amorphous 3:1:1 indium-gallium-zinc oxide, In atom (bonded to 5 O; 3.70 Å from the defect) at interstitial H (charge -1; as a hydroxyl; nearest metals Ga at 2.5 Å, In at 2.6 Å, In at 2.7 Å, Zn at 2.8 Å and In at 2.8 Å) / HSE06 on r²SCAN geometries (remark: such values missed their lab check, which had only other elements; a learned potential made the glass; it may ionize in a larger cell; metals trap two of the electrons, and in HSE06 such forms are almost never as stable as charge +1) / quadrupole coupling C_Q of ¹¹⁵In 231 MHz